DFT results

Formula  Space group  Theory  Remark  Enthalpy of mixing ΔH_mix from the C2 end members GeSiO4 and GeSnO4 [meV per atom]
triclinic ordered Ge0.5Sn0.25Si0.25O2  P1  SevenNet-0 (machine-learned potential)  doubtful: the cell and its end members may not have kept one structure  -2.956